DFT results

Formula	Symmetry	Functional	Remark	Excess enthalpy over a mechanical mixture of R3̄ GeSi₃ and R3̄ CSi₃ [meV atom⁻¹]
GeCSi6	R3	RPBE	doubtful: the reference from which the result counts may be unsound	137.1